{"formula": "Ca2MgPt2", "sg": "Immm, no. 71", "xc": "r2SCAN meta-GGA", "g(E_F) [per eV per atom]": 0.41}
{"formula": "HfTi2As2", "sg": "P4/mbm, no. 127", "xc": "r2SCAN meta-GGA", "g(E_F) [per eV per atom]": 0.44}